DFT results

HSE06 gives the Ca_Ga-Ca_Ga complex in gallium mononitride (GaN) (charge -1, spin 1/2, about Cs symmetry, nucleus: Ga with 4 N at 1.91 to 1.94 Å, 1.91 Å from the atom with the most spin, mean of 2 alike) (remark: the isotropic part lacks core polarization) a Fermi contact term for ⁶⁹Ga of -97.9 MHz and an anisotropic part (A∥ − a_iso)/2 of the ⁶⁹Ga hyperfine interaction of -1.40 MHz.